r2SCAN+rVV10 gives orthorhombic RbMnPaS3 (space group Cmcm) a mean Bader basin volume (Rb) of 27.3 Å³, a mean Bader basin volume (Mn) of 13.3 Å³, a mean Bader basin volume (Pa) of 20.2 Å³ and a mean Bader basin volume (S) of 30.4 Å³.
r2SCAN+rVV10 gives NaAc2InTe4 (space group P2/m) a mean Bader basin volume (Na) of 11.2 Å³, a mean Bader basin volume (In) of 30.2 Å³, a mean Bader basin volume (Ac) of 27.7 Å³ and a mean Bader basin volume (Te) of 51.7 Å³.
r2SCAN+rVV10 predicts that orthorhombic AuSn2Sb2 (space group Pbam) has a mean Bader basin volume (Au) of 24.4 Å³, a mean Bader basin volume (Sn) of 24.9 Å³ and a mean Bader basin volume (Sb) of 28.0 Å³.
r2SCAN predicts that orthorhombic V2Fe3Al3 (space group Immm) has a mean Bader basin volume (V) of 11.8 Å³, a mean Bader basin volume (Fe) of 17.8 Å³ and a mean Bader basin volume (Al) of 8.6 Å³.